DFT results

compound & symmetry & case & theory & remark & result & measured \\
\hline
As$_2$FeZr$_6$ & No. 157 & Ge replacing As (GeAs), 1 in 6 & mBEEF & doubtful: it includes the strain energy of another functional's geometry & energy of substitution 0.91 eV & - \\
L12 Rh$_3$V & - & Fe replacing vanadium (Fe$_{V}$), 1 in 8 & SevenNet-l3i5 (machine-learned potential) & - & energy of substitution 1.28 eV & - \\
Rb2LiCrI6 & - & (10-10)-oriented slab, thickness t ≈ 14 Å (ordered-cell indices), Cl substitution at the outermost I sites & SOGGA & - & CBM depth below vacuum 3.84 eV & - \\
AlY4Cl5 & C2/m, no. 12 & - & GGA-PBEsol & - & θ$_D$ from the mean sound velocity 225.3 K & - \\
Pb$_3$TeZr$_5$ & No. 193 & Ti replacing Zr (TiZr) (8-fold site), 1 in 20 & HSE06 hybrid DFT & - & average DOS within approximately ±0.4 eV of the Fermi level 0.359 states/eV per atom & - \\
Cs$_3$Hg$_2$RbSn$_2$ & No. 6 & - & HSE06 hybrid DFT & - & theoretical largest E$_g$ near the Fermi energy 0.723 eV; theoretical HOMO-LUMO gap 0.723 eV & - \\
Ni5Al & P-62m & Sn substituting for Al, 1 in 6 & GGA-PBEsol & - & average DOS within approximately ±0.4 eV of the Fermi level 1.423 states/eV per atom; spin polarization around the Fermi energy -17.66 %; net spin magnetization integrated over the cell 5.107 μB; largest atomic spin magnetic moment 0.221 μB & - \\
Zr2GaSb3 & P-4m2 & Pb substituting for Ga, 1 in 4 & r2SCAN meta-GGA & - & average DOS within approximately ±0.4 eV of the Fermi level 0.346 states/eV per atom & - \\
MgScZr (001) surface & No. 129 & 13.4 Å film & r2SCAN meta-GGA & - & work function φ 3.38 eV & - \\
C$_5$Hf$_2$MoZr$_2$ & No. 160 & - & r2SCAN+D3(BJ)-ATM & - & average DOS within approximately ±0.4 eV of the Fermi level 0.214 states/eV per atom & - \\
A15 Nb$_3$Pt & No. 223 & Hf replacing Nb (HfNb), 1 in 24 & r2SCAN meta-GGA & - & energy of substitution -0.41 eV & - \\
Ti2ZnGa & P4/mmm & neutral Ga-on-Zn antisite, 32-atom cell & r2SCAN meta-GGA & - & average outward displacement of the defect's nearest neighbors 0.007 angstrom; maximum displacement of a host atom from its unrelaxed position 0.028 angstrom & - \\
GaIn$_5$Se$_5$Te & No. 156 & neutral In monovacancy (VIn) (site 1 of 5), 36-atom cell, from the pure elements & rVV10 & - & E$_f$ 1.73 eV & - \\
ZrNi2 & Fd-3m & - & r2SCAN+rVV10 & - & theoretical band-gap energy 0.00 eV & - \\
Al$_2$GaN$_6$Sc$_3$ & No. 6 & neutral N monovacancy (VN) (site 4 of 6), 24-atom cell & r2SCAN meta-GGA & - & theoretical largest E$_g$ near the Fermi energy 1.166 eV; theoretical HOMO-LUMO gap 0.000 eV & - \\
TlCdSbCl6 & P312 & - & r2SCAN meta-GGA & - & a 6.888 angstrom; c-axis length 6.911 angstrom; mass per unit volume 3.808 g/cm3; average nearest-neighbor distance 2.711 angstrom; minimum atomic pair distance r$_{min}$ 2.647 angstrom & - \\
B$_3$TaTi & No. 63 & - & r2SCAN meta-GGA & - & average DOS within approximately ±0.4 eV of the Fermi level 0.172 states/eV per atom & - \\
Br$_4$CsInK$_2$ & No. 139 & - & HSE06 hybrid DFT & - & isotropic shear modulus μ (Hill approximation) 6.40 GPa; VRH-averaged elastic modulus E 16.61 GPa; C11 29.88 GPa; C12 4.90 GPa; C13 5.52 GPa; C33 31.54 GPa & - \\
CuGaGe (110) surface & No. 216 & 6.1 Å film & GGA-PBEsol & - & surface energy 0.97 J/m² & - \\
Ge$_2$SiSn (010) surface & No. 44 & 13.6 Å film, hydrogen-capped & r2SCAN+rVV10 & doubtful: it includes the strain energy of another functional's geometry & surface energy referenced to the bulk and molecular H$_2$ 0.480 J/m² & - \\
S$_2$Si (100) surface & No. 33 & 11.7 Å film & PET-OMAD-S (machine-learned potential) & - & surface energy 0.66 J/m² & - \\
HfO$_8$TiW$_2$ & No. 35 & H replacing O (HO) (site 1 of 4), 6.25% H & r2SCAN meta-GGA & - & average DOS within approximately ±0.4 eV of the Fermi level 0.327 states/eV per atom & - \\
Ba$_6$HgIn$_3$Zn$_2$ & No. 71 & - & r2SCAN meta-GGA & - & compression modulus 24 GPa & - \\
MAX-phase CGaTa$_2$ & - & W replacing Ta (WTa), 1 in 16 & r2SCAN+rVV10 & - & average DOS within approximately ±0.4 eV of the Fermi level 0.342 states/eV per atom & - \\
AlC$_2$GaTa$_4$ & No. 187 & P replacing C (PC), 1 in 8 & DFT-LDA & - & average DOS within approximately ±0.4 eV of the Fermi level 0.385 states/eV per atom & - \\
NiO$_4$V & No. 74 & W replacing vanadium (W$_{V}$), 1 in 6 & r2SCAN meta-GGA & - & net spin magnetization integrated over the cell 7 μB; largest atomic spin magnetic moment 1.170 μB & - \\
Hf$_5$O$_6$Zr & No. 174 & - & SCAN & doubtful: it includes the strain energy of another functional's geometry & enthalpy of formation -2.90 eV/atom & - \\
X1-La$_2$O$_5$Si & - & Ca replacing La (CaLa) (8-fold site), 1 in 8 & SevenNet-l3i5 (machine-learned potential) & - & energy of substitution 3.26 eV & - \\
AsLaORu (100) surface & No. 129 & 8.2 Å film & HSE06 hybrid DFT & - & work function φ 3.60 eV & - \\
InNSc$_2$ (001) surface & No. 63 & 6.7 Å film & HSE06 hybrid DFT & - & theoretical band-gap energy 0.00 eV & - \\
scheelite-type O$_4$VY & - & - & WC & - & theoretical largest E$_g$ near the Fermi energy 2.903 eV; theoretical HOMO-LUMO gap 2.903 eV & O4VY (I41/amd): band gap 3.7 eV (phosphor host, Eu activated) \\
KP$_2$RbZn$_2$ & No. 164 & - & MACE-MPA-0+D3(BJ) (machine-learned potential) & - & isotropic shear modulus μ (Hill approximation) 23.36 GPa; VRH-averaged elastic modulus E 58.18 GPa; C11 108.1 GPa; C12 44.01 GPa; C13 13.76 GPa; C33 39.36 GPa & - \\